DFT results

Calculations on the V-Pt compound V2Pt3 (Immm, No. 71) (under 6 GPa) with PET-OMAD-S (machine-learned potential) yield a mean atomic volume of 13.7 A^3/atom.
Calculations on HfSi5N8 (I-4, No. 82) ((001) in-plane biaxial strain of +3%, no out-of-plane cell relaxation) with evGW0@r2SCAN yield a calculated E_gap of 4.75 eV.
Calculations on lithium niobium ruthenium silicide (LiNbRuSi) (F-43m, No. 216) with HSE yield an average electron effective mass of 0.32 mₑ.
Calculations on Mn3Si (trimanganese silicide) (Pm-3n, No. 223) with PBEsol+DMFT yield a largest local d moment surviving at long times in the paramagnet of 0.723 Bohr magnetons, a maximum equal-time d-shell moment of 2.072 Bohr magnetons and a quasiparticle mass renormalization of 1.833.
Calculations on Sc2SSe2 (Immm) with r²SCAN yield a mean atomic volume of 23.3 A^3/atom.
Calculations on yttrium bismuth sulfide (Y2BiS2) (I4/mmm, No. 139) with HSE yield a calculated E_gap of 0.00 eV.
Calculations on Li2GeTe3 (Cm, No. 8) (Cm ordered phase) with HSE yield an average electron effective mass of 0.20 mₑ.
With r²SCAN, we obtain for the Co-Ag-Ru compound CoAgRu6 (P2/m, No. 10) (with the lattice vectors of CoAgCu6) a density of states within about 0.2 eV of the Fermi energy of 0.880 states/eV per atom, a spin polarisation near the Fermi level of -10.74 % and a maximum local spin moment of 1.728 Bohr magnetons.